1. Cu2O(100) (native Cu oxide model, 5.6 bridging OH/nm²) vs. a-SiO2 (4.1 OH/nm²), initial uptake of tricarbonyl(trimethylenemethane)ruthenium after the inhibitor ethanol (100 Pa; a layer with a one-molecule gap in each cell wherever it stays), precursor partial pressure 10 Pa: transition-state theory on HSE06-D3(BJ)//r2SCAN+rVV10 (no better than guessing on published processes) (remark: r2SCAN+rVV10 missed its lab check on sticking probabilities; first steps on ideal surfaces, not a film's selectivity; one patch of a glass that a learned potential made; the limits are for a further step that takes 1 s or no time; the reference surface relaxed to a lower form; the slab has a lower form; this approach missed its lab check on selectivity; uptake on oxidised Cu may be too low) lower-bound estimate of the decadic logarithm of the uptake-rate ratio of oxidised Cu to SiO2 at 150 °C -24.2, lower-bound estimate of the decadic logarithm of the uptake-rate ratio of oxidised Cu to SiO2 at 250 °C -22.1, lower-bound estimate of the decadic logarithm of the uptake-rate ratio of oxidised Cu to SiO2 at 350 °C -20.5, upper bound on log10(rox-Cu/r_SiO2) at 150 °C -18.2, upper bound on log10(rox-Cu/r_SiO2) at 250 °C -12.4, upper bound on log10(rox-Cu/r_SiO2) at 350 °C -8.2